| Formula | Symmetry | Case | Theory | Result | expt. |
|---|---|---|---|---|---|
| In₂AlPSb₂ | Imm2 | - | DFT-PBE | formation energy -0.17 eV/atom | - |
| Ni2CuAl3 | Pm | - | MACE-MPA-0 (machine-learned potential) | shear modulus (Hill average) 52.46 GPa; Young's modulus (Hill average) 138.6 GPa | - |
| Li₄Cl₃Br | Cmmm | uniaxial [100] strain of -3% | revPBE | theoretical band gap 5.52 eV | - |
| BiPO4 | Cmmm | - | DFT-PBEsol | formation energy -1.37 eV/atom | BiPO4 (monoclinic, P21/c): formation enthalpy -1173 kJ/mol |
| Au₂CuInSb | P3m1 | - | DFT-PBE | volume 21.0 Å³/atom | - |
| Sr₂HfSnO₆ | P4/mmm | - | SevenNet-l3i5 (machine-learned potential) | formation energy -2.78 eV/atom | - |
| Ti₃NiSi₈ | Pm3̄m | cell parameters taken from Co₃NiSi₈ | DFT (LDA) | mean distance to the nearest neighbour 2.176 Å; mean distance from the Ti site to its 8 nearest neighbours 2.358 Å | - |
| NaBiRu2O6 | P4mm | - | DFT-PBE | volume 12.6 Å³/atom | - |